When TlCl3 [P63/m] is calculated with r2SCAN+rVV10, the net magnetic moment μ is 0.00 μ_B/atom.

We ran vdW-DF3-opt2 on orthorhombic P2Se2S [Cmc21, #36] and found that its net magnetic moment μ is 0.00 μ_B/atom.

We ran PBE0 on cubic Ca8Zr7TiF48 [Fm-3m, #225] and found that its net magnetic moment μ is 0.00 μ_B/atom.

When LuCuTe2 [P3m1] is calculated with r2SCAN+D3, the net magnetic moment μ is 0.00 μ_B/atom.

When monoclinic Li7Mn2AgBi4 [Cm, #8] is calculated with r2SCAN+rVV10, the net magnetic moment μ is 0.00 μ_B/atom.

We ran r2SCAN+D4 on trigonal Li2Mo3Te7I6 [P3, #143] and found that its net magnetic moment μ is 0.00 μ_B/atom.

When monoclinic AgSrO2 [C2/m, #12] is calculated with r2SCAN, the net magnetic moment μ is 0.00 μ_B/atom.

We ran r2SCAN+U on monoclinic Li4CuNi3O8 [C2/m, #12] and found that its net magnetic moment μ is 0.06 μ_B/atom.